{"compound": "rock-salt MnN", "system": "F at the N position, on 1 of 16 sublattice sites", "method": "HISS", "remark": "not the ground state", "density of states N(E) averaged over approximately E_F ± 0.4 eV [states/eV per atom]": 0.157, "electron spin polarization in an energy window around E_F [%]": 99.87, "total spin magnetic moment of the cell [Bohr magnetons]": 66, "maximum atom-resolved spin moment [Bohr magnetons]": 4.232}
{"compound": "TiZr₂GeO₈", "space_group": "#44", "method": "rigid-ion Morse (force field)", "atomic volume [Å³ per atom]": 11.4}
{"compound": "Al₁₂Mo₃Ti", "space_group": "#8", "system": "W at the Mo position (site 1 of 3), on 1 of 6 sublattice sites", "method": "PET-OMat-S (machine-learned potential)", "ΔE_sub [eV]": 0.56}
{"compound": "Cu₁₃Au₂", "space_group": "#2", "system": "Hg at the Au position, on 1 of 4 sublattice sites", "method": "PBEsol", "ΔE_sub [eV]": 0.53}
{"compound": "CoZrGe", "space_group": "#129", "method": "PBEsol", "density of states N(E) averaged over approximately E_F ± 0.2 eV [states/eV per atom]": 0.876, "polycrystalline shear modulus in the Voigt-Reuss-Hill approximation [GPa]": 89.65, "modulus of elasticity (Hill average) [GPa]": 227.8, "single-crystal elastic constant C11 [GPa]": 251.4, "single-crystal elastic constant C12 [GPa]": 133.9, "single-crystal elastic constant C13 [GPa]": 106.3}
{"compound": "BaRuIrAs2", "system": "(100) film, about 8 Å thick, with Rh for the outermost Ru", "method": "r²SCAN", "work function φ [eV]": 4.01}
{"compound": "In2Ga2PAs3", "space_group": "Pm", "system": "Sn substituting for As (site 6 of 6), 1 in 12", "method": "r2SCAN+rVV10", "ΔE_sub [eV]": 1.59}
{"compound": "Mo₅V₃N₈", "space_group": "#164", "system": "O at the N position (next to 3 Mo and 3 V), on 1 of 16 sublattice sites", "method": "PBEsol", "ΔE_sub [eV]": -1.27}
{"compound": "Al₄In₄P₃As₅", "space_group": "#8", "system": "Cd at the In position (site 2 of 4), on 1 of 8 sublattice sites", "method": "PBEsol", "theoretical largest energy gap near the Fermi level [eV]": 0.762, "theoretical HOMO-LUMO gap [eV]": 0.000}
{"compound": "CuBC₄N₄", "space_group": "#215", "method": "WC", "theoretical largest energy gap near the Fermi level [eV]": 3.379, "theoretical HOMO-LUMO gap [eV]": 3.379}
{"compound": "CuNiY₂C", "space_group": "#123", "system": "neutral vacancy on the Cu sublattice, supercell size: 30 atoms", "method": "MS-PBEl", "density of states N(E) averaged over approximately E_F ± 0.4 eV [states/eV per atom]": 0.603}
{"compound": "PdSr₃Ba", "space_group": "#107", "system": "(100) face, 12.1 Å thick", "method": "HSE06", "work function φ [eV]": 2.48}
{"compound": "Co₃Ru₃Ta₂", "space_group": "#25", "system": "Ga at the Co position (site 1 of 2), on 1 of 12 sublattice sites", "method": "r2SCAN+rVV10", "density of states N(E) averaged over approximately E_F ± 0.4 eV [states/eV per atom]": 0.975}
{"compound": "MnNaCs₂H₆", "space_group": "#164", "system": "(112̄0) face, 12.4 Å thick", "method": "HSE06", "valence band maximum below the vacuum level [eV]": 2.99}
{"compound": "ZnAu₇", "space_group": "#225", "system": "Ag at the Zn position, on 1 of 4 sublattice sites", "method": "WC", "remark": "doubtful: it includes the strain energy of another functional's geometry", "ΔE_sub [eV]": 0.37}
{"compound": "VCa₂O₄", "system": "(010)-oriented film, film thickness ~14 Å, plane indexed on the ordered lattice, Sr replacing the outermost Ca atoms", "method": "HSE06", "maximum atom-resolved spin moment [Bohr magnetons]": 0.854}
{"compound": "HfTiSnS6", "space_group": "Cm", "method": "rev-vdW-DF2", "atomic volume [Å³ per atom]": 21.6}
{"compound": "InHBr", "space_group": "#12", "system": "(001) face, 13.4 Å thick", "method": "TM", "E_vac − E_CBM [eV]": 2.89}
{"compound": "Cs2Ru4AsP3", "space_group": "Amm2", "method": "r²SCAN", "density of states N(E) averaged over approximately E_F ± 0.4 eV [states/eV per atom]": 0.468, "polycrystalline shear modulus in the Voigt-Reuss-Hill approximation [GPa]": 31.09, "modulus of elasticity (Hill average) [GPa]": 78.10, "ΔH_mix relative to CsRu₂As₂ (I4/mmm) and CsRu₂P₂ (I4/mmm) [meV per atom]": -3.054, "polycrystalline Poisson's ratio ν (Hill average)": 0.256, "longitudinal wave velocity of the polycrystalline aggregate [km/s]": 3.990}
{"compound": "PdZrAs", "space_group": "#194", "method": "r²SCAN", "theoretical HOMO-LUMO gap [eV]": 0.000}
{"compound": "Sn₄Ni₂Pt", "space_group": "#166", "system": "(101̄1) face, 10.7 Å thick", "method": "HSE06", "remark": "doubtful: it includes the strain energy of another functional's geometry", "surface energy γ [J m⁻²]": 1.01}
{"compound": "L12 Al₃Zr", "space_group": "#221", "system": "(111) face, 7.1 Å thick", "expt.": "Al3Zr (phase not stated): work function 3.31 eV (1400 K, approximate)", "method": "r²SCAN", "work function φ [eV]": 4.53}
{"compound": "BaSeS", "space_group": "#63", "system": "two-dimensional crystal, thickness of 2 layers", "method": "HSE06+D3", "theoretical bandgap energy [eV]": 2.08}
{"compound": "Ga₂S₂Te", "space_group": "#109", "system": "Ca at the Ga position, with 25% calcium", "method": "HSE06", "theoretical largest energy gap near the Fermi level [eV]": 1.228, "theoretical HOMO-LUMO gap [eV]": 1.089, "total spin magnetic moment of the cell [Bohr magnetons]": 1, "maximum atom-resolved spin moment [Bohr magnetons]": 0.383}
{"compound": "NaRb₂P", "space_group": "#194", "system": "(101̄0) face, 4.6 Å thick", "method": "PBEsol", "E_vac − E_CBM [eV]": 1.78}
{"compound": "NiPt₄Fe₄", "space_group": "#139", "system": "(100) face, 16.1 Å thick", "method": "LDA", "total magnetic moment per atom [Bohr magnetons per atom]": 1.49}
{"compound": "ordered Sr₀.₂₅Ca₀.₇₅Au", "space_group": "#123", "system": "neutral Ca on the Au site, supercell size: 32 atoms", "method": "PBEsol", "density of states N(E) averaged over approximately E_F ± 0.4 eV [states/eV per atom]": 0.632}
{"compound": "CuAg₃", "space_group": "#129", "system": "neutral vacancy on the Ag sublattice (site 2 of 3), supercell size: 32 atoms", "method": "PBEsol", "density of states N(E) averaged over approximately E_F ± 0.4 eV [states/eV per atom]": 0.289}
{"compound": "AsP5", "space_group": "Cm", "system": "sheet, 1 layer", "method": "HSE06+D3", "remark": "doubtful", "E_vac − E_CBM [eV]": 3.88}
{"compound": "CdI₂", "system": "S at the I position in a sheet, on 1 of 24 sublattice sites", "method": "HISS", "remark": "doubtful", "valence band maximum below the vacuum level [eV]": 7.37}
{"compound": "GaY₃", "space_group": "#65", "method": "PBEsol", "theoretical bandgap energy [eV]": 0.00}
{"compound": "InCuY₄", "space_group": "#11", "method": "r²SCAN", "density of states N(E) averaged over approximately E_F ± 0.4 eV [states/eV per atom]": 0.870}